DFT results

1. Al2Au4CaSr [C2/m]: r2SCAN meta-GGA mean interatomic distance between calcium and its 8 nearest neighbouring atoms 3.226 Å, mean interatomic distance between strontium and its 8 nearest neighbouring atoms 3.263 Å
2. SrCaZr2O6 [Pmn21]: r2SCAN meta-GGA mean interatomic distance between calcium and its 8 nearest neighbouring atoms 2.593 Å